Simulation summary

| Crystal | Case | Functional | Remark | Result |
|---|---|---|---|---|
| hexagonal SiC (4H, P6₃mc) containing 7.6×10²⁰ O atoms/cm³ in place of 1.56% of the Si atoms | periodic array of neutral dopants, hexagonal site beside 4 C, at the undoped r2SCAN lattice, site symmetry m, no SOC | r²SCAN | not checked against measurements; another form is close in energy, and other methods may prefer it | doped-to-undoped conduction band velocity ratio at the filling level for one electron per dopant, corrected for supercell band folding 0.98; fraction of spectral weight remaining in the unfolded conduction band at the one-electron-per-dopant filling level 84 %; site-projected CB weight on O (at the filling level for 1 electron/dopant) 1.4 %; host CB weight on the substitution site before doping (at E$_{F}$ for one electron per dopant) 1.2 % |
| bulk InSb (F-43m) in which 1.56% of the indium sites are occupied by silicon (impurity density 2.3×10²⁰ cm⁻³) | neutral dopants in a periodic supercell, lattice constants fixed at the undoped r2SCAN+rVV10 values, without SOC | TASK on r²SCAN geometries | not checked against measurements | band velocity at the Fermi surface normalized to the undoped band's (corrected for the dopant array's band folding) 0.99; unfolded spectral weight at the Fermi level 95 %; Si-derived fraction of the band at the Fermi level E$_{F}$ 2.8 %; replaced-atom character of the undoped band at the Fermi surface 0.7 % |
| bulk AlP (F-43m) in which 3.12% of the aluminum sites are occupied by tin (impurity density 7.6×10²⁰ cm⁻³) | periodic dopants in charge state q = 0, undoped lattice parameters from r2SCAN, w/o SOC | HSE06 on r²SCAN geometries | not checked against measurements | band velocity at the Fermi surface normalized to the undoped band's (corrected for the dopant array's band folding) 0.98; unfolded spectral weight at the Fermi level 97 %; Sn-derived fraction of the band at the Fermi level E$_{F}$ 6.5 %; replaced-atom character of the undoped band at the Fermi surface 1.7 % |
| In$_{2}$O$_{3}$:Ce (Ia-3, [Ce] = 9.5×10²⁰ cm⁻³, 3.12% of In sites) | ordered array of neutral impurities, 6 nearest-neighbor O, pure host's r2SCAN lattice, local symmetry 2, spin-orbit coupling neglected | LAK on r²SCAN geometries | not checked against measurements; another form is close in energy, and other methods may prefer it; dopant states pin the Fermi level, so the carrier count is an estimate | band velocity relative to the undoped band's (corrected for the array's band folding, conduction band, at the level that 0.5 electrons per dopant would reach) 0.96; spectral weight kept by the unfolded band (conduction band, at the level that 0.5 electrons per dopant would reach) 89 %; share of the band on Ce (conduction band, at the level that 0.5 electrons per dopant would reach) 4.2 %; share of the band on the replaced atom before doping (conduction band, at the level that 0.5 electrons per dopant would reach) 1.8 % |